Simulation summary

Crystal & Space group & Functional & Lowest Γ-point phonon frequency excluding acoustic modes (imaginary reported as negative) [1/cm] \\
\hline
Ti2SiGe & P2/m & GGA-PBEsol & 101.1 \\
ZrCu2Ga & P4/mmm & PET-OMAD-S (machine-learned potential) & 86.60 \\